Simulation summary

an interstitial N2 molecule in amorphous In-Ga-Zn oxide (In:Ga:Zn = 4:2:3)
functional: HSE06 (relaxed in HSE06)
remark: a learned potential made the glass; not checked against measurements; a lower hop is often missed; one hop doesn't show how mobile it is
SD of the minimum one-step N2 hopping barrier across sites bordering voids (charge state 0): 0.66 eV

H2 interstitial in amorphous Ga-Zn oxide with a cation ratio of Ga:Zn = 2:1
functional: r2SCAN
remark: a learned potential made the glass; not checked against measurements
SD of the minimum one-step H2 hopping barrier across sites bordering voids (charge state 0): 0.38 eV